formula, system, theory, remark, result
amorphous indium-zinc oxide (2:1 In:Zn), "O atom (neighbours In at 2.04 Å (which has 4 O), In at 2.10 Å (5 O), In at 2.34 Å (5 O), In at 2.47 Å (6 O); 2.39 Å from the defect) at an O vacancy (charge +2; the missing O was bonded to 3 In and 1 Zn; nearest metals In at 2.3 Å, In at 2.3 Å, In at 2.6 Å, Zn at 2.7 Å and In at 3.3 Å)", r²SCAN with half a core hole, such values missed their lab check; a learned potential made the glass; includes a lasting rearrangement of the glass, "chemical shift of the O K absorption edge onset vs. the same atom with the defect absent -0.20 eV; O K-edge XANES centroid shift (same atom, with defect minus without) -0.34 eV"
OH-terminated amorphous SiO2 (4.1 OH nm⁻²), "band of the Hf-O stretch of OH bonded to Hf (one mode per cell) at the reacting site after the step (O)2Hf(NEtMe)2* + H2O → (O)2Hf(NEtMe)(OH)* + HNEtMe (earlier: Hf(NEtMe)4 binds at O-H and loses NEtMe as HNEtMe, then the grafted group loses NEtMe as HNEtMe to another O-H), 1.5 nm² per periodic cell", GGA-PBEsol, "such values missed their lab check in r2SCAN+rVV10; one small patch, and a learned potential made the glass; the product may have lower forms; less sure, as it couples to atoms that were held", band position (harmonic approximation) 684 1/cm
reaction of HF with In(OH)2(H2O)–AsH2 (model compound for InAs) that cleaves the In–As linkage in aqueous solution, "1 M etchant, no further explicit water, pathway beginning with the metal binding the incoming group", PBE0-D3(BJ)/SMD//B3LYP-D4, "this method missed its lab check; the change with temperature is unreliable; the metal has fewer neighbors than in many solids, so may react far more easily than its film; the metal may hold too few waters; ωB97M-V's barriers on metals are below measured ones", lg(k/s⁻¹) per bond from Eyring theory at 80 °C and c(etchant) = 1 mol/L -2.7
cyclic adsorbate cyclo[C(CHCH)CH(O)CHCHCH] on a Rh(100) slab, -, rev-vdW-DF2, this method missed its lab check, "formation energy taking CH4(g), H2O(g) and H2(g) as reference states 6.27 eV"
bare Mo(110), "band of the rock of CH3 bonded to Mo and Si (the 2nd highest in wavenumber of 3 such; 2 modes per cell) at the reacting site before the step Cl* + SiMe3* → SiMe3Cl (earlier: SiMe3Cl dissociates at its bond to Cl), 1.1 nm² cell", r²SCAN+rVV10, not checked against measurements, IR intensity per cell from the dynamic dipole normal to the surface 0.6 km/mol
clean Ge(111)-2×2 adatom surface, "reaction Ga(CH3)3(g) → Ga(CH3)2* + CH3* (dissociative adsorption; Ga(CH3)2 goes to the Ge rest atom and CH3 to the Ge adatom) at an adatom and the nearest rest atom (bare Ge and bare Ge), in-plane supercell area 1.66 nm²", r²SCAN+rVV10, not checked against measurements, adsorption energy of the reactant before it reacts (negative values mean binding) -0.85 eV; E(product) − E(separated reactants) -1.46 eV
pristine (0001) facet of α-phase Al2O3, "Al atom (bonded to C and 2 Cl, and to 3 O of the surface) of intact adsorbed AlMeCl2, surface coverage 0.73 nm⁻²", r²SCAN on r²SCAN+rVV10 geometries, -, initial-state Bader charge of Al (no core hole) 2.46 e; Bader charge of Al with the core hole (hole charge included) 2.64 e; adsorbate Bader electron gain in the core-hole state (overstates charge transfer) 0.32
amorphous indium-zinc oxide (5:1 In:Zn), "In atom (bonded to 5 O; 3.96 Å from the defect) at an O vacancy holding two H (charge 0; as two H on metals; the missing O was bonded to 3 In; nearest metals In at 1.8 Å, In at 2.2 Å, In at 2.3 Å, In at 3.1 Å and In at 3.3 Å)", LAK on r²SCAN geometries, "such values missed their lab check, which had only other elements; a learned potential made the glass; includes a lasting rearrangement of the glass", C_Q (e²qQ/h) of ¹¹⁵In -153 MHz
aqueous-phase [Ir(C2H4NO2)(H2O)4]2+, "octahedral, singlet, ligand bound by 1 amine N and 1 carboxyl O; ligand, in any protonation state: glycinate", ωB97M-V/SMD//B3LYP-D4 with no outer waters, -, IAO charge on Ir 1.32 e; intrinsic atomic orbital charge on the glycinate ligand -0.27 e; average intrinsic atomic orbital (IAO) charge per coordinated water molecule 0.24 e; charge of the most positive hydrogen atom in the intrinsic atomic orbital basis 0.455 e
a bilayer of GaSe-type Ga2SSe (Se-Ga-Ga-S from the bottom) on HfS2 in AbC AccA stacking, "sites lettered from the bottom, anions in capitals, strained to a common lattice", HSE06 on r²SCAN+rVV10 geometries, not checked against measurements, "energy of the top of the valence band measured from the vacuum level on the upper side, at 0.21 of the distance from Γ to K -6.595 eV; layer-resolved VBM weight (layer 1, numbered bottom to top) 9 %; layer-resolved VBM weight (layer 2, numbered bottom to top) 91 %; conduction band edge at M with respect to the vacuum level above the slab -5.114 eV; fraction of the CBM state localized on layer 1 from the bottom 100 %; fraction of the CBM state localized on layer 2 from the bottom 0.00 %"
a CuInP2S6-type monolayer of AgLaP2S6, "relaxed from a polar start, dipole pointing down", r²SCAN, not checked against measurements, theoretical electronic band gap 2.7 eV
"Ge–Ge bond-breaking reaction of NH4⁺/HF2⁻ with GeH(GeH3)(OH)-GeH3, a cluster model for germanium, in water", "microsolvated by 3 additional H2O, c(preassociated etchant) = 1 mol/L, direct path without an adduct", LC-ωPBE-D3(BJ)/SMD//B3LYP-D4, this method missed its lab check, "reactant-complex free energy at 25 °C, referenced to the free reactants 19.7 kJ/mol; Gibbs free energy of the TS relative to separated reactants, Ge-F formation with Ge-Ge cleavage and H transfer, at 25 °C 153.1 kJ/mol; ΔG of the product complex vs. separated reactants (25 °C) 9.5 kJ/mol"
monoclinic hafnium dioxide, "Sn replacing Hf next to C replacing O (Sn_Hf–C_O), charge -1, spin 1/2, on the O site with 4 Hf at a mean 2.20 Å, about C1 symmetry, nucleus: C with 1 Sn at 2.06 Å and 3 Hf at 2.24 to 2.31 Å, part of the defect and with the most spin", HSE, this charge is never the stable one, isotropic ¹³C hyperfine coupling constant 35.9 MHz; dipolar ¹³C hyperfine coupling constant T (A∥ = a_iso + 2T) 61.7 MHz; Voronoi atomic spin population ρ 0.730 electrons; s-orbital spin population in the atom's PAW sphere 0.017 electrons; l = 1 component of the spin population in the atom's PAW sphere 0.354 electrons
near-surface diffusion of H away from the bulk in Co/Si-terminated CoSi(100), "H areal density 1.3 nm⁻², from the energetically preferred site 2.15–4.3 Å below the surface to that in the top 2.15 Å", BEEF-vdW on rescaled rev-vdW-DF2 geometries, "not checked against measurements; not the effective barrier, as the route passes a lower minimum that would trap the atom", "saddle-point energy relative to the initial site, ZPE not included 0.35 eV"
"fluorinated rutile SnO2(110), with 9.3 F per nm²", "reaction Sn(tfac)3* + F* → Sn vacancy + SnF(tfac)3(g) (tfac = trifluoroacetylacetonate) at a top Sn atom (originally bonded to 5 O and 1 F), 1.29 nm² cell", RPBE//r²SCAN+rVV10, not checked against measurements; a state may be metastable; crowded by its periodic images; sensitive to the slab's thickness, desorption energy (E_des) of the etch product -1.03 eV
cubic diamond (carbon), "H interstitial next to substitutional Mg (H_i–Mg_C), charge +1, spin 1, about C3v symmetry, nucleus: C with 4 C at 1.52 to 1.55 Å, 2.28 Å from the atom with the most spin, mean of 6 alike", HSE, -, isotropic ¹³C hyperfine coupling constant 13.4 MHz; dipolar ¹³C hyperfine coupling constant T (A∥ = a_iso + 2T) 2.77 MHz; Voronoi atomic spin population ρ 0.039 electrons; s-orbital spin population in the atom's PAW sphere 0.004 electrons; l = 1 component of the spin population in the atom's PAW sphere 0.026 electrons